With GGA-PBEsol, we obtain for Ag₂SnAsSe₂S₂ in P1, no. 1 (2 + 2 superlattice) a formation energy per atom of -0.2 eV per atom.

With HSE, we obtain for ordered LiLuPdSi₀.₅Ge₀.₅ in R3m, no. 160 (2 + 2 superlattice) an average electron effective mass of 0.31 mₑ.

With evGW0@PBEsol, we obtain for Y4C2SeS in R3m (1 + 1 superlattice) a calculated energy band gap of 0.8 eV.

Calculations on RuPSe in P2₁/c, no. 14 with mBJ yield a calculated energy band gap of 0.5 eV.

Calculations on RhSn₂ in Cmce, no. 64 with GGA-PBEsol yield a formation energy per atom of -0.5 eV per atom.

Calculations on ordered Hg₀.₇₅Zn₀.₂₅Se₀.₅Te₀.₅ in P3m1, no. 156 with TASK yield an optical reflectivity at a wavelength of 589 nm of 26.50 %, a RI at 589 nm of 3.020, an extinction coefficient k at 589 nm of 0.525, a RI at 193 nm of 2.349 and an extinction coefficient k at 193 nm of 0.934.

With RPA@r²SCAN, we obtain for SrMgO₄ in C2, no. 5 a formation energy per atom of -1.9 eV per atom.

Calculations on ordered SrSbO₂Br₀.₅Cl₀.₅ in Pm, no. 6 (1 + 1 superlattice) with r²SCAN yield an orientationally averaged effective hole mass (harmonic average) of 1.215 mₑ.